Simulation summary

Bi$_2$ZrCa [#166], -2.4% uniaxial strain along [1-100]; r2SCAN+SOC; calculated VBM–CBM gap: 0.00 eV
SrRuTeO6 [P312], -0.8% uniaxial strain along [0001]; r2SCAN; calculated VBM–CBM gap: 0.40 eV
C$_5$P$_4$ [#161], at 0.5 GPa; HSE06+D3(BJ); calculated VBM–CBM gap: 3.26 eV
AlNbHf$_2$C$_4$ [#47], on the lattice of Hf2ZrAlC4; HSE06; calculated VBM–CBM gap: 0.00 eV